Calculated properties

r2SCAN+rVV10 gives the etch step (*O)2SiF2 + HF(g) + H2O(g) → (*O)SiF3 + *OH + H2O(g) (HF breaking the Si-O back bond, with H2O as the proton's relay) on a-SiO₂ with a surface fluorine concentration of 4.1 at./nm² (Si site with initial bond lengths Si-F 1.56, 1.58 Å and Si-O 1.60, 1.61 Å, breaking the 1.61 Å bond, 1.45 nm² cell) (remark: one edge is a state of the slab's back; one patch of a glass that a learned potential made; one site of one small amorphous model; the surface is metastable, as it has a lower form) an E_HOMO (slab, before reaction, vs. vacuum) of -8.84 eV, a position of the slab's lowest empty level prior to reaction, with the vacuum level set to zero of -2.35 eV, a top of the slab's occupied states relative to vacuum at the end of the step, with any evolved gas removed of -8.74 eV and a vacuum-aligned lowest unoccupied level of the product slab, free of gaseous products of -2.25 eV.